Simulation summary

[r²SCAN+rVV10] zero-bias MIM junction of FE ZrO2(001) (Pca2_1) with Mo(110) on both sides, 8 cation planes thick, bcc Mo strained to fit the film, abrupt single-domain model, polarization counted from cubic fluorite, with 1/2 O removed and 1/2 F added for each outermost cation at its top interface, polarized toward the top interface, at the interface that the polarization points toward (remark: not checked against measurements): O(film)–Mo(electrode) contacts per unit interface area = 5.0 per nm², shortest O(film)–Mo(electrode) distance = 2.14 Å, average O(film)–Mo(electrode) contact distance = 2.18 Å, F(film)–Mo(electrode) contacts per unit interface area = 2.5 per nm², shortest F(film)–Mo(electrode) distance = 2.24 Å, average F(film)–Mo(electrode) contact distance = 2.30 Å